Simulation summary

[LDA] PdPt3Ge2Si2 (space group Pm), ε_biax = -1.2% in the (001) plane: D(E) averaged from about 0.2 eV below to about 0.2 eV above EF = 0.276 states/eV per atom
[HSE06@PBE] InGa3Se3S (space group P3m1), +2% biaxial strain in the (0001) plane, other dimensions held: calculated band-gap energy = 1.0 eV
[PBEsol] ZrRe2O8, 2D sheet: electron work function = 5.2 eV
[PBEsol] h-WO3 (space group P6/mmm): total energy with respect to the Pm-3m structure = 0.16 meV per atom
[r²SCAN] HfZrW2S8 (space group C2/m): D(E) averaged from about 0.4 eV below to about 0.4 eV above EF = 0.460 states/eV per atom
[SCAN] In2GaAsSb2 (space group Imm2), +1.5% uniaxial strain along [010]: calculated band-gap energy = 0.0 eV
[SevenNet-l3i5 (machine-learned potential)] In2Ga3AlAs6 (space group P3m1): volume = 26 Å³ per atom
[LAK] ordered Sn0.5Si0.5O2 (space group C2): hole conductivity effective mass (directional harmonic mean) = 2.099 mₑ
[PBEsol+U] KFeF3 (space group Pm-3m) (remark: not the ground state): largest local magnetic moment (spin contribution) = 3.461 Bohr magnetons [lab value: ordered moment 4.4 μB (perovskite, for Fe, neutron diffraction)]
[r2SCAN+rVV10] H2NiO2 (space group C2/m): magnetic moment per atom = 0.0 μ_B/atom
[PBE+U] V4Pb4O13 (space group P1): volume = 13 Å³ per atom
[PBEsol] TaRuP2 (space group Pmm2): ρ = 10.07 g/cm3, average nearest-neighbor distance = 2.439 Å, lattice parameter along the a axis = 3.151 Å, unit-cell parameter b = 3.351 Å, cell parameter along the c axis = 5.373 Å, average nearest-neighbor distance at the 6-coordinate Ru site = 2.424 Å